Relaxed structures from a DFT study of Nb substituting for Rh at the Σ3 (111)[1-10] symmetric tilt grain boundary in CsCl-type RhAl

They can include metastable forms and reference structures, such as a clean host or a free molecule. Learned potentials proposed many of the starting structures, and made any amorphous part.

A periodic cell (Al64NbRh63), relaxed in r2SCAN:
128
Lattice="11.9142 0 0 0 11.9142 0 0 0 11.9142" pbc="T T T"
Rh 3.026 0.001 0.001
Rh 5.956 0 0
Rh 8.885 0 0
Nb 11.913 0 0.001
Rh 2.989 2.991 0.001
Rh 5.955 2.98 0
Rh 8.921 2.992 0.001
Rh 11.912 3.021 0.001
Rh 2.978 5.957 0.001
Rh 5.956 5.957 0
Rh 8.934 5.958 0
Rh 11.913 5.957 0
Rh -0.001 8.894 0
Rh 2.99 8.923 0
Rh 5.956 8.935 0.001
Rh 8.922 8.924 0
Al 1.515 1.514 1.518
Al 4.468 1.486 1.486
Al 7.443 1.486 1.486
Al 10.394 1.514 1.518
Al 1.484 4.47 1.486
Al 4.467 4.469 1.489
Al 7.444 4.47 1.489
Al 10.428 4.47 1.486
Al 1.483 7.445 1.486
Al 4.467 7.445 1.489
Al 7.444 7.445 1.489
Al 10.428 7.445 1.486
Al 1.516 10.401 1.518
Al 4.468 10.429 1.486
Al 7.443 10.429 1.487
Al 10.396 10.402 1.517
Rh 2.991 0.001 2.993
Rh 5.956 0 2.98
Rh 8.92 0 2.993
Rh 11.913 0.001 3.027
Rh 2.983 2.985 2.985
Rh 5.956 2.979 2.98
Rh 8.928 2.985 2.985
Rh 11.913 2.991 2.991
Rh 2.978 5.957 2.98
Rh 5.956 5.957 2.98
Rh 8.934 5.958 2.98
Rh 11.913 5.957 2.98
Rh 2.983 8.93 2.985
Rh 5.956 8.935 2.98
Rh 8.928 8.93 2.985
Rh 11.913 8.924 2.991
Al 1.484 1.486 4.471
Al 4.468 1.489 4.47
Al 7.444 1.489 4.47
Al 10.427 1.486 4.47
Al 1.486 4.47 4.469
Al 4.467 4.469 4.469
Al 7.444 4.469 4.469
Al 10.424 4.47 4.469
Al 1.486 7.445 4.469
Al 4.467 7.445 4.469
Al 7.444 7.445 4.469
Al 10.425 7.445 4.469
Al 1.484 10.429 4.47
Al 4.467 10.425 4.469
Al 7.444 10.425 4.469
Al 10.427 10.429 4.47
Rh 2.978 0 5.957
Rh 5.955 0 5.958
Rh 8.933 0.001 5.958
Rh 11.913 0 5.958
Rh 2.977 2.979 5.958
Rh 5.955 2.98 5.958
Rh 8.933 2.98 5.958
Rh 11.912 2.98 5.958
Rh 2.978 5.957 5.957
Rh 5.956 5.957 5.958
Rh 8.933 5.958 5.958
Rh 11.913 5.957 5.958
Rh -0.001 8.935 5.958
Rh 2.978 8.935 5.957
Rh 5.956 8.935 5.957
Rh 8.934 8.935 5.958
Al 1.484 1.485 7.445
Al 4.467 1.489 7.446
Al 7.444 1.49 7.446
Al 10.427 1.486 7.445
Al 1.486 4.469 7.447
Al 4.467 4.469 7.446
Al 7.444 4.47 7.446
Al 10.425 4.469 7.447
Al 1.487 7.445 7.446
Al 4.467 7.445 7.446
Al 7.444 7.445 7.446
Al 10.425 7.445 7.446
Al 1.484 10.429 7.445
Al 4.467 10.425 7.446
Al 7.444 10.425 7.446
Al 10.427 10.429 7.445
Rh 2.991 0 8.922
Rh 5.955 0 8.935
Rh 8.92 0 8.922
Rh 11.912 -0.001 8.888
Rh 2.983 2.984 8.93
Rh 5.955 2.979 8.935
Rh 8.928 2.985 8.931
Rh 11.913 2.991 8.924
Rh 2.978 5.957 8.935
Rh 5.956 5.957 8.935
Rh 8.934 5.958 8.935
Rh 11.913 5.958 8.936
Rh 2.983 8.93 8.93
Rh 5.955 8.935 8.935
Rh 8.928 8.93 8.93
Rh 11.913 8.923 8.924
Al 1.515 1.513 10.399
Al 4.468 1.486 10.429
Al 7.443 1.486 10.429
Al 10.395 1.514 10.398
Al 1.483 4.47 10.429
Al 4.467 4.469 10.427
Al 7.444 4.47 10.427
Al 10.428 4.47 10.43
Al 1.484 7.444 10.429
Al 4.467 7.445 10.426
Al 7.444 7.445 10.427
Al 10.428 7.445 10.429
Al 1.517 10.4 10.397
Al 4.468 10.429 10.429
Al 7.443 10.429 10.429
Al 10.395 10.401 10.398

A periodic cell (Al64NbRh63, net moment 1.9 μB), relaxed in r2SCAN:
128
Lattice="11.9142 0 0 0 11.9142 0 0 0 11.9142" pbc="T T T"
Rh 3.002 0.001 0.001
Rh 5.956 0 0
Rh 8.909 0 0
Nb 11.912 0 0.001
Rh 2.99 2.993 0.001
Rh 5.956 2.979 0
Rh 8.921 2.993 0
Rh 11.912 3.001 0.001
Rh 2.977 5.957 0.001
Rh 5.956 5.957 0
Rh 8.934 5.958 0
Rh 11.913 5.957 0
Rh 2.99 8.922 0
Rh 5.956 8.936 0.001
Rh 8.921 8.922 0
Rh 11.913 8.913 0
Al 1.529 1.53 1.531
Al 4.468 1.485 1.485
Al 7.444 1.485 1.485
Al 10.382 1.53 1.531
Al 1.483 4.471 1.485
Al 4.469 4.471 1.489
Al 7.443 4.471 1.489
Al 10.428 4.471 1.485
Al 1.483 7.444 1.485
Al 4.468 7.444 1.489
Al 7.443 7.444 1.489
Al 10.428 7.444 1.485
Al 1.528 10.385 1.531
Al 4.468 10.43 1.485
Al 7.444 10.43 1.485
Al 10.383 10.385 1.53
Rh 2.991 0.001 2.993
Rh 5.956 0 2.978
Rh 8.921 0 2.993
Rh 11.913 0.001 3.004
Rh 2.987 2.989 2.989
Rh 5.956 2.979 2.98
Rh 8.925 2.989 2.989
Rh 11.913 2.993 2.993
Rh 2.978 5.957 2.98
Rh 5.956 5.957 2.979
Rh 8.934 5.958 2.98
Rh 11.913 5.957 2.979
Rh 2.987 8.926 2.988
Rh 5.956 8.936 2.98
Rh 8.924 8.926 2.989
Rh 11.912 8.922 2.992
Al 1.483 1.485 4.47
Al 4.468 1.488 4.47
Al 7.443 1.488 4.47
Al 10.428 1.485 4.47
Al 1.486 4.471 4.471
Al 4.47 4.471 4.471
Al 7.442 4.471 4.471
Al 10.424 4.471 4.471
Al 1.487 7.444 4.47
Al 4.469 7.444 4.471
Al 7.442 7.444 4.471
Al 10.425 7.444 4.471
Al 1.483 10.43 4.469
Al 4.468 10.426 4.47
Al 7.443 10.427 4.47
Al 10.428 10.43 4.47
Rh 2.977 0 5.957
Rh 5.955 0 5.958
Rh 8.934 0 5.958
Rh 11.913 0 5.958
Rh 2.978 2.979 5.958
Rh 5.955 2.978 5.958
Rh 8.933 2.979 5.958
Rh 11.912 2.978 5.958
Rh 2.978 5.957 5.957
Rh 5.955 5.957 5.958
Rh 8.934 5.958 5.958
Rh 11.913 5.957 5.958
Rh 2.978 8.936 5.957
Rh 5.956 8.937 5.957
Rh 8.934 8.936 5.958
Rh 11.913 8.936 5.958
Al 1.483 1.485 7.445
Al 4.468 1.488 7.445
Al 7.443 1.488 7.445
Al 10.428 1.485 7.446
Al 1.486 4.47 7.445
Al 4.469 4.471 7.444
Al 7.442 4.471 7.444
Al 10.425 4.471 7.445
Al 1.487 7.444 7.445
Al 4.469 7.444 7.444
Al 7.441 7.444 7.444
Al 10.425 7.444 7.445
Al 1.483 10.43 7.445
Al 4.468 10.426 7.445
Al 7.443 10.426 7.445
Al 10.428 10.43 7.445
Rh 2.99 0 8.923
Rh 5.955 0 8.937
Rh 8.92 0 8.922
Rh 11.913 0 8.912
Rh 2.987 2.988 8.926
Rh 5.956 2.979 8.936
Rh 8.924 2.988 8.927
Rh 11.913 2.992 8.923
Rh 2.978 5.957 8.935
Rh 5.955 5.957 8.936
Rh 8.933 5.958 8.935
Rh 11.913 5.957 8.936
Rh 2.986 8.926 8.926
Rh 5.955 8.936 8.935
Rh 8.924 8.926 8.926
Rh 11.913 8.922 8.923
Al 1.528 1.53 10.385
Al 4.468 1.485 10.43
Al 7.444 1.485 10.43
Al 10.383 1.53 10.385
Al 1.483 4.471 10.43
Al 4.468 4.471 10.426
Al 7.443 4.471 10.426
Al 10.428 4.471 10.43
Al 1.483 7.444 10.43
Al 4.468 7.444 10.426
Al 7.442 7.444 10.426
Al 10.428 7.444 10.43
Al 1.529 10.385 10.384
Al 4.468 10.43 10.43
Al 7.443 10.43 10.43
Al 10.382 10.385 10.385

A periodic cell (Al56NbRh55), relaxed in r2SCAN with the first 20 atoms held:
112
Lattice="8.4246 0 0 4.2123 7.2959 0 0 0 24.8671" pbc="T T T"
Rh 2.106 1.216 0
Rh 6.318 1.216 0
Rh 4.212 4.864 0
Rh 8.425 4.864 0
Al 0 0 1.223
Al 4.212 0 1.223
Al 2.106 3.648 1.223
Al 6.318 3.648 1.223
Rh 4.212 2.432 1.934
Rh 8.425 2.432 1.934
Rh 6.318 6.08 1.934
Rh 10.531 6.08 1.934
Rh 4.212 2.432 22.933
Rh 8.425 2.432 22.933
Rh 6.318 6.08 22.933
Rh 10.531 6.08 22.933
Al 0 0 23.644
Al 4.212 0 23.644
Al 2.106 3.648 23.644
Al 6.318 3.648 23.644
Al 2.106 1.215 2.705
Al 6.319 1.215 2.705
Al 4.212 4.864 2.705
Al 8.424 4.864 2.704
Rh 2.106 3.647 3.671
Rh 6.319 3.647 3.671
Rh 4.212 7.295 3.671
Rh 8.425 7.295 3.671
Al 4.212 2.43 4.467
Al 8.425 2.43 4.472
Al 6.318 6.079 4.472
Al 10.531 6.079 4.472
Rh 2.107 1.215 5.346
Rh 6.318 1.215 5.346
Rh 4.212 4.861 5.346
Rh 8.425 4.862 5.346
Al 2.105 3.646 6.205
Al 6.32 3.646 6.205
Al 4.212 7.293 6.206
Al 8.425 7.291 6.205
Rh 4.213 2.429 7.051
Rh 8.425 2.429 7.056
Rh 6.319 6.076 7.055
Rh 10.53 6.076 7.056
Al 2.102 1.208 7.939
Al 6.323 1.209 7.938
Al 4.213 4.865 7.939
Al 8.425 4.86 7.931
Rh 6.325 3.647 8.734
Rh 10.525 3.647 8.735
Rh 4.213 7.292 8.733
Rh 8.425 7.284 8.733
Al 4.213 2.426 9.633
Al 8.425 2.413 9.709
Al 6.306 6.082 9.709
Al 10.544 6.082 9.709
Rh 2.113 1.214 10.466
Rh 6.314 1.214 10.465
Rh 4.213 4.852 10.466
Rh 8.425 4.859 10.463
Al 6.36 3.666 11.209
Al 10.491 3.667 11.21
Al 8.426 7.244 11.208
Al 4.212 7.291 11.201
Nb 4.212 2.43 12.434
Rh 8.425 2.406 12.434
Rh 6.294 6.095 12.435
Rh 10.555 6.095 12.432
Al 6.358 3.667 13.657
Al 10.489 3.666 13.658
Al 8.423 7.245 13.659
Al 4.212 7.291 13.666
Rh 2.111 1.214 14.402
Rh 6.311 1.215 14.401
Rh 4.212 4.853 14.401
Rh 8.424 4.86 14.404
Al 4.211 2.427 15.235
Al 8.424 2.413 15.158
Al 6.305 6.082 15.158
Al 10.543 6.082 15.158
Rh 6.324 3.647 16.132
Rh 10.524 3.648 16.133
Rh 4.212 7.292 16.134
Rh 8.424 7.284 16.134
Al 2.101 1.209 16.929
Al 6.322 1.209 16.928
Al 4.212 4.865 16.928
Al 8.424 4.86 16.936
Rh 4.212 2.429 17.816
Rh 8.424 2.429 17.811
Rh 6.319 6.076 17.811
Rh 10.53 6.076 17.812
Al 6.32 3.646 18.662
Al 10.529 3.646 18.662
Al 4.212 7.293 18.661
Al 8.424 7.292 18.662
Rh 2.107 1.215 19.521
Rh 6.317 1.215 19.521
Rh 4.212 4.861 19.521
Rh 8.424 4.862 19.521
Al 4.212 2.43 20.4
Al 8.424 2.43 20.395
Al 6.318 6.079 20.395
Al 10.531 6.079 20.395
Rh 2.106 3.648 21.196
Rh 6.319 3.647 21.196
Rh 4.212 7.295 21.196
Rh 8.424 7.295 21.196
Al 2.106 1.215 22.162
Al 6.319 1.215 22.162
Al 4.212 4.864 22.162
Al 8.425 4.864 22.163

A periodic cell (Al56NbRh55), relaxed in r2SCAN with the first 20 atoms held:
112
Lattice="8.4246 0 0 4.2123 7.2959 0 0 0 24.8671" pbc="T T T"
Rh 2.106 1.216 0
Rh 6.318 1.216 0
Rh 4.212 4.864 0
Rh 8.425 4.864 0
Al 0 0 1.223
Al 4.212 0 1.223
Al 2.106 3.648 1.223
Al 6.318 3.648 1.223
Rh 4.212 2.432 1.934
Rh 8.425 2.432 1.934
Rh 6.318 6.08 1.934
Rh 10.531 6.08 1.934
Rh 4.212 2.432 22.933
Rh 8.425 2.432 22.933
Rh 6.318 6.08 22.933
Rh 10.531 6.08 22.933
Al 0 0 23.644
Al 4.212 0 23.644
Al 2.106 3.648 23.644
Al 6.318 3.648 23.644
Al 2.106 1.215 2.715
Al 6.318 1.216 2.709
Al 4.213 4.863 2.709
Al 8.424 4.863 2.709
Rh 0.001 -0.001 3.678
Rh 2.106 3.646 3.678
Rh 6.319 3.646 3.68
Rh 8.424 7.295 3.678
Al 4.211 2.429 4.479
Al 8.426 2.429 4.48
Al 6.319 6.079 4.479
Al 10.531 6.078 4.471
Rh 2.106 1.214 5.368
Rh 6.319 1.21 5.359
Rh 4.21 4.863 5.359
Rh 8.428 4.863 5.359
Al 2.106 3.639 6.22
Al 6.319 3.644 6.217
Al 4.217 7.295 6.22
Al 8.421 7.295 6.219
Rh 4.209 2.425 7.071
Rh 8.428 2.425 7.071
Rh 6.319 6.079 7.07
Rh 10.531 6.076 7.069
Al 6.319 1.218 7.943
Al 4.219 4.855 7.943
Al 8.419 4.854 7.943
Al 2.107 1.211 8.019
Rh 0.015 0.002 8.771
Rh 4.197 0.002 8.771
Rh 2.107 3.626 8.771
Rh 6.319 3.642 8.752
Al 10.531 6.074 9.632
Al 4.2 2.419 9.713
Al 8.439 2.418 9.715
Al 6.319 6.087 9.712
Rh 6.319 1.236 10.481
Rh 4.235 4.845 10.482
Rh 8.401 4.845 10.482
Nb 2.109 1.21 11.075
Al 6.318 3.642 11.219
Al 10.53 3.861 11.211
Al 8.613 7.18 11.209
Al 12.451 7.182 11.209
Rh 8.401 2.449 12.46
Rh 4.235 2.452 12.462
Rh 6.316 6.045 12.46
Rh 10.531 6.077 12.488
Al 0.02 0.007 13.643
Al 4.19 0.008 13.643
Al 2.106 3.621 13.644
Al 6.319 3.643 13.677
Rh 2.105 1.212 14.302
Rh 6.318 1.214 14.371
Rh 4.215 4.858 14.372
Rh 8.421 4.858 14.372
Al 6.318 6.076 15.15
Al 4.212 2.428 15.15
Al 8.424 2.428 15.15
Al 10.53 6.075 15.156
Rh 0.008 0.001 16.103
Rh 4.203 0.001 16.103
Rh 2.106 3.634 16.103
Rh 6.318 3.645 16.123
Al 2.106 1.212 16.913
Al 6.318 1.211 16.913
Al 4.21 4.861 16.914
Al 8.426 4.861 16.914
Rh 4.213 2.429 17.791
Rh 8.424 2.429 17.791
Rh 6.318 6.076 17.792
Rh 10.53 6.077 17.789
Al 2.106 3.645 18.648
Al 4.213 7.294 18.648
Al 8.424 7.294 18.648
Al 6.318 3.645 18.658
Rh 2.106 1.215 19.506
Rh 6.318 1.214 19.505
Rh 4.211 4.863 19.506
Rh 8.425 4.863 19.506
Al 4.212 2.431 20.388
Al 8.424 2.431 20.388
Al 6.318 6.079 20.388
Al 10.53 6.079 20.39
Rh 2.106 3.647 21.189
Rh 6.318 3.648 21.191
Rh 4.212 7.295 21.189
Rh 8.425 7.295 21.189
Al 2.106 1.216 22.157
Al 6.319 1.216 22.156
Al 4.212 4.864 22.157
Al 8.425 4.864 22.157

A periodic cell (Al56NbRh55, net moment 2.2 μB), relaxed in r2SCAN with the first 20 atoms held:
112
Lattice="8.4246 0 0 4.2123 7.2959 0 0 0 24.8671" pbc="T T T"
Rh 2.106 1.216 0
Rh 6.318 1.216 0
Rh 4.212 4.864 0
Rh 8.425 4.864 0
Al 0 0 1.223
Al 4.212 0 1.223
Al 2.106 3.648 1.223
Al 6.318 3.648 1.223
Rh 4.212 2.432 1.934
Rh 8.425 2.432 1.934
Rh 6.318 6.08 1.934
Rh 10.531 6.08 1.934
Rh 4.212 2.432 22.933
Rh 8.425 2.432 22.933
Rh 6.318 6.08 22.933
Rh 10.531 6.08 22.933
Al 0 0 23.644
Al 4.212 0 23.644
Al 2.106 3.648 23.644
Al 6.318 3.648 23.644
Al 2.106 1.215 2.714
Al 6.318 1.216 2.709
Al 4.213 4.863 2.709
Al 8.424 4.864 2.709
Rh 0 0 3.678
Rh 2.106 3.646 3.678
Rh 6.319 3.647 3.679
Rh 8.424 7.295 3.678
Al 4.211 2.43 4.478
Al 8.426 2.43 4.478
Al 6.319 6.079 4.478
Al 10.531 6.078 4.47
Rh 2.106 1.214 5.367
Rh 6.318 1.211 5.359
Rh 4.21 4.864 5.359
Rh 8.427 4.864 5.359
Al 0.004 0 6.22
Al 4.208 -0.001 6.22
Al 2.106 3.64 6.22
Al 6.319 3.645 6.215
Rh 4.209 2.427 7.07
Rh 8.427 2.426 7.071
Rh 6.318 6.079 7.07
Rh 10.531 6.076 7.07
Al 6.319 1.216 7.942
Al 4.216 4.857 7.942
Al 8.421 4.857 7.942
Al 2.106 1.211 8.008
Rh 0.017 0.004 8.774
Rh 4.195 0.004 8.773
Rh 2.106 3.624 8.774
Rh 6.319 3.644 8.751
Al 10.531 6.074 9.633
Al 4.209 2.425 9.706
Al 8.429 2.424 9.707
Al 6.318 6.079 9.706
Rh 6.319 1.235 10.48
Rh 4.234 4.847 10.482
Rh 8.403 4.847 10.482
Nb 2.108 1.21 11.04
Al 6.318 3.643 11.221
Al 10.53 3.857 11.215
Al 8.611 7.184 11.214
Al 12.452 7.185 11.214
Rh 4.242 2.451 12.457
Rh 8.395 2.451 12.455
Rh 6.319 6.04 12.455
Rh 10.531 6.076 12.484
Al 0.023 0.007 13.646
Al 4.189 0.007 13.646
Al 2.107 3.618 13.646
Al 6.319 3.642 13.678
Rh 2.106 1.211 14.305
Rh 6.319 1.212 14.374
Rh 4.214 4.858 14.375
Rh 8.423 4.858 14.375
Al 4.212 2.427 15.151
Al 8.425 2.427 15.15
Al 6.318 6.076 15.15
Al 10.531 6.074 15.157
Rh 0.009 0 16.105
Rh 4.204 0 16.105
Rh 2.106 3.633 16.105
Rh 6.319 3.644 16.124
Al 2.106 1.212 16.913
Al 6.318 1.21 16.915
Al 4.211 4.86 16.915
Al 8.427 4.861 16.915
Rh 4.213 2.429 17.792
Rh 8.424 2.429 17.792
Rh 6.318 6.075 17.793
Rh 10.531 6.077 17.79
Al 2.106 3.644 18.649
Al 4.213 7.294 18.649
Al 8.424 7.294 18.65
Al 6.318 3.645 18.659
Rh 2.106 1.214 19.506
Rh 6.319 1.213 19.506
Rh 4.211 4.863 19.507
Rh 8.426 4.863 19.507
Al 4.212 2.43 20.389
Al 8.425 2.431 20.389
Al 6.319 6.079 20.389
Al 10.531 6.079 20.39
Rh 2.106 3.647 21.189
Rh 6.318 3.648 21.191
Rh 4.212 7.295 21.189
Rh 8.425 7.295 21.189
Al 2.106 1.216 22.157
Al 6.319 1.216 22.157
Al 4.212 4.864 22.157
Al 8.425 4.864 22.157

A slab (Al56NbRh55), relaxed in r2SCAN with the first 20 atoms held:
112
Lattice="8.4246 0 0 4.2123 7.2959 0 0 0 36.31" pbc="T T F"
Rh 4.208 2.438 16.63
Rh 8.42 2.438 16.63
Rh 6.314 6.086 16.63
Rh 10.526 6.086 16.63
Al 4.208 0.006 17.323
Al 8.421 0.006 17.323
Al 6.314 3.654 17.323
Al 10.527 3.654 17.323
Rh 2.102 1.222 18.542
Rh 6.314 1.222 18.542
Rh 4.208 4.87 18.542
Rh 8.42 4.87 18.542
Al 4.208 0.006 19.759
Al 8.421 0.006 19.759
Al 6.314 3.654 19.759
Al 10.527 3.654 19.759
Rh 4.208 2.438 20.448
Rh 8.42 2.438 20.448
Rh 6.314 6.086 20.448
Rh 10.526 6.086 20.448
Rh 10.526 6.082 6.32
Rh 4.056 2.346 6.58
Rh 8.573 2.346 6.58
Rh 6.314 6.259 6.579
Al 10.526 3.861 7.03
Al 8.603 7.193 7.031
Al 12.45 7.193 7.031
Al 6.314 3.65 7.197
Nb 2.102 1.219 7.66
Rh 6.314 1.241 8.056
Rh 4.228 4.855 8.056
Rh 8.4 4.855 8.056
Al 10.526 6.082 8.833
Al 4.263 2.466 8.971
Al 8.365 2.466 8.971
Al 6.314 6.019 8.971
Rh 0.018 0.016 9.753
Rh 4.185 0.016 9.753
Rh 2.102 3.626 9.754
Rh 6.314 3.651 9.839
Al 2.102 1.219 10.578
Al 6.314 1.194 10.592
Al 4.186 4.88 10.591
Al 8.442 4.88 10.591
Rh 4.207 2.436 11.509
Rh 8.421 2.436 11.509
Rh 6.314 6.085 11.51
Rh 10.526 6.084 11.476
Al 4.209 0.003 12.308
Al 8.419 0.003 12.308
Al 6.314 3.652 12.345
Al 10.526 3.653 12.309
Rh 2.101 1.221 13.195
Rh 6.314 1.218 13.194
Rh 4.205 4.87 13.195
Rh 8.423 4.87 13.195
Al 4.206 2.436 14.083
Al 8.422 2.436 14.083
Al 6.314 6.087 14.083
Al 10.526 6.085 14.071
Rh 4.209 0.004 14.873
Rh 8.419 0.004 14.873
Rh 6.314 3.653 14.878
Rh 10.526 3.654 14.873
Al 2.102 1.221 15.836
Al 6.314 1.22 15.837
Al 4.207 4.87 15.838
Al 8.421 4.87 15.838
Al 2.102 1.222 21.248
Al 6.314 1.222 21.248
Al 4.208 4.87 21.248
Al 8.42 4.87 21.248
Rh 4.208 0.005 22.202
Rh 8.42 0.005 22.202
Rh 6.314 3.654 22.202
Rh 10.526 3.653 22.202
Al 4.208 2.438 23.013
Al 8.42 2.438 23.013
Al 6.314 6.085 23.013
Al 10.526 6.085 23.013
Rh 2.102 1.222 23.878
Rh 6.314 1.222 23.878
Rh 4.208 4.87 23.878
Rh 8.42 4.87 23.878
Al 4.208 0.006 24.754
Al 8.42 0.006 24.754
Al 6.314 3.654 24.754
Al 10.526 3.654 24.754
Rh 4.208 2.438 25.588
Rh 8.42 2.438 25.588
Rh 6.314 6.086 25.588
Rh 10.526 6.086 25.588
Al 2.102 1.222 26.476
Al 6.314 1.222 26.476
Al 4.208 4.87 26.476
Al 8.42 4.87 26.476
Rh 4.208 0.007 27.26
Rh 8.42 0.007 27.26
Rh 6.314 3.655 27.26
Rh 10.526 3.655 27.26
Al 4.208 2.439 28.317
Al 8.42 2.439 28.317
Al 6.314 6.087 28.317
Al 10.526 6.087 28.317
Rh 2.102 1.223 28.961
Rh 6.314 1.223 28.961
Rh 4.208 4.871 28.961
Rh 8.42 4.871 28.961
Al 4.208 0.006 29.819
Al 8.42 0.006 29.819
Al 6.314 3.654 29.819
Al 10.526 3.654 29.819

A slab (Al56NbRh55), relaxed in r2SCAN with the first 20 atoms held:
112
Lattice="8.4246 0 0 4.2123 7.2959 0 0 0 36.31" pbc="T T F"
Rh 4.208 2.438 16.63
Rh 8.42 2.438 16.63
Rh 6.314 6.086 16.63
Rh 10.526 6.086 16.63
Al 4.208 0.006 17.323
Al 8.421 0.006 17.323
Al 6.314 3.654 17.323
Al 10.527 3.654 17.323
Rh 2.102 1.222 18.542
Rh 6.314 1.222 18.542
Rh 4.208 4.87 18.542
Rh 8.42 4.87 18.542
Al 4.208 0.006 19.759
Al 8.421 0.006 19.759
Al 6.314 3.654 19.759
Al 10.527 3.654 19.759
Rh 4.208 2.438 20.448
Rh 8.42 2.438 20.448
Rh 6.314 6.086 20.448
Rh 10.526 6.086 20.448
Rh 8.42 2.46 6.526
Rh 6.332 6.076 6.527
Rh 10.508 6.076 6.527
Al 8.42 0.007 7.09
Al 6.324 3.661 7.17
Al 10.515 3.661 7.17
Al 8.42 7.29 7.17
Rh 2.126 1.236 8.085
Rh 6.289 1.236 8.085
Rh 4.208 4.842 8.083
Rh 8.42 4.87 8.12
Al 4.208 2.438 8.776
Al 8.42 2.436 8.905
Al 6.312 6.087 8.905
Al 10.528 6.087 8.905
Rh 4.208 0.019 9.799
Rh 8.42 0.006 9.817
Rh 2.112 3.648 9.799
Rh 6.303 3.648 9.799
Al 2.105 1.224 10.591
Al 6.31 1.224 10.591
Al 4.208 4.865 10.59
Al 8.42 4.87 10.6
Rh 4.208 2.438 11.494
Rh 8.42 2.443 11.502
Rh 6.318 6.084 11.502
Rh 10.522 6.084 11.502
Al 4.208 0.008 12.32
Al 8.42 0.005 12.324
Al 6.311 3.652 12.32
Al 10.528 3.652 12.32
Rh 2.1 1.221 13.199
Rh 6.316 1.221 13.199
Rh 4.208 4.872 13.198
Rh 8.42 4.87 13.207
Al 4.208 2.437 14.066
Al 8.42 2.437 14.075
Al 6.314 6.085 14.075
Al 10.526 6.085 14.075
Rh 4.208 0.007 14.878
Rh 8.42 0.005 14.879
Rh 6.312 3.653 14.878
Rh 10.528 3.652 14.878
Al 2.102 1.222 15.833
Al 6.314 1.222 15.833
Al 4.208 4.87 15.833
Al 8.42 4.87 15.834
Al 2.1 1.221 21.245
Al 6.315 1.221 21.245
Al 4.208 4.871 21.245
Al 8.42 4.869 21.236
Rh 4.208 0 22.206
Rh 8.42 0.005 22.204
Rh 6.318 3.655 22.206
Rh 10.522 3.655 22.206
Al 4.208 2.436 22.977
Al 8.42 2.432 23.012
Al 6.31 6.087 23.012
Al 10.53 6.087 23.012
Rh 2.099 1.219 23.882
Rh 6.316 1.219 23.882
Rh 4.208 4.87 23.881
Rh 8.42 4.868 23.88
Al 8.42 0.003 24.757
Al 6.318 3.654 24.759
Al 10.522 3.654 24.759
Al 8.42 7.295 24.759
Rh 4.208 2.435 25.527
Rh 8.42 2.424 25.605
Rh 6.304 6.088 25.604
Rh 10.536 6.088 25.604
Al 8.42 4.867 26.428
Al 2.098 1.216 26.504
Al 6.317 1.216 26.504
Al 4.208 4.871 26.504
Rh 8.42 0.003 27.308
Rh 6.321 3.654 27.277
Rh 10.519 3.654 27.277
Rh 8.42 7.29 27.276
Al 4.207 2.434 27.977
Al 8.42 2.398 28.318
Al 6.281 6.101 28.315
Al 10.559 6.101 28.316
Rh 8.42 4.867 28.888
Rh 2.187 1.269 29.076
Rh 6.228 1.27 29.077
Rh 4.208 4.769 29.073
Al 8.42 0.002 29.817
Al 6.514 3.766 29.932
Al 10.326 3.765 29.931
Al 8.419 7.069 29.924
Nb 4.208 2.438 30.589
